Simulation summary

We ran DFT-HSE06 on the (010) surface of Sc3GeTe2 [Fddd] (8.5 Å film) (remark: doubtful: it includes the strain energy of another functional's geometry) and found that its surface energy γ is 0.57 J/m².
When the Co_Ir defect in intermetallic IrSn2 [#225] (substituted fraction x = 1/8) is calculated with MACE-MPA-0 (machine-learned potential), the substitutional energy is 0.70 eV.